First-principles data

According to ωB97M-V//ωB97X-D3(BJ), gaseous AlCl (name: aluminium monochloride) (remark: not checked against measurements; more diffuse functions might bind the anion more) has an adiabatic EA of 0.01 eV and an E(neutral) − E(anion) at the anion's equilibrium geometry of 0.07 eV.